r2SCAN run on tetragonal ZnTiN2 (No. 122), point defect C_N, 1/16 substitution finished: computed gap between filled and empty levels = 0.564 eV
HSE06 run on cubic LaAgInGa (No. 216), point defect Cd_In, with 12.5% cadmium finished: computed gap between filled and empty levels = 0.000 eV